Simulation summary

DFT-r2SCAN run on Zr5Zn4Ga (P4/mmm) finished: DOS at EF = 0.49 per eV per atom
DFT-r2SCAN run on orthorhombic CaYGa3 (No. 63) finished: DOS at EF = 0.57 per eV per atom
DFT-r2SCAN run on hexagonal CeNiAl (No. 189) finished: DOS at EF = 0.64 per eV per atom
DFT-r2SCAN run on cubic GaSi23 (No. 223) finished: DOS at EF = 0.18 per eV per atom
DFT-r2SCAN run on monoclinic Zr6CS3 (No. 14) finished: DOS at EF = 0.55 per eV per atom
DFT-r2SCAN run on Pd2AgZn2 (P4/mbm) finished: DOS at EF = 0.26 per eV per atom
DFT-r2SCAN run on tetragonal LaZn2Ge2 (No. 139) finished: DOS at EF = 0.28 per eV per atom
DFT-r2SCAN run on tetragonal Nb5Pd4Au (No. 123) finished: DOS at EF = 0.72 per eV per atom
DFT-r2SCAN run on orthorhombic Mn4GaC2 (No. 63) finished: DOS at EF = 0.38 per eV per atom
DFT-r2SCAN run on monoclinic Hf4PdCuP2 (No. 6) finished: DOS at EF = 0.51 per eV per atom
DFT-r2SCAN run on tetragonal Y2Ir3CuSi4 (No. 115) finished: DOS at EF = 0.44 per eV per atom
DFT-r2SCAN run on orthorhombic Mo3Ir5 (No. 38) finished: DOS at EF = 0.62 per eV per atom
DFT-r2SCAN run on tetragonal Sr2Pt4Sn3Bi (No. 115) finished: DOS at EF = 0.45 per eV per atom
DFT-r2SCAN run on orthorhombic VB3 (No. 38) finished: DOS at EF = 0.30 per eV per atom
DFT-r2SCAN run on tetragonal Ca5Pt2Bi (No. 140) finished: DOS at EF = 0.63 per eV per atom
DFT-r2SCAN run on BiScNbO6 (P42nm) finished: DOS at EF = 0.18 per eV per atom